Simulation summary

Within DFT-PBEsol, the band of the Si-O stretch of OH bonded to Hf and Si (one mode per cell) at the reacting site after the step O-Hf(OMe)3* + H2O → O-Hf(OH)(OMe)2* + MeOH (earlier: Hf(OMe)4 monomer binds at O-H and loses OMe as MeOH) on hydroxylated α-cristobalite SiO2(101) (single silanols, 4.9 OH/nm²) (in-plane cell area of 1.6 nm²) (remark: such values missed their lab check in r2SCAN+rVV10; the product may have lower forms) is found to have a harmonic vibrational wavenumber ν̃ of 832 cm⁻¹.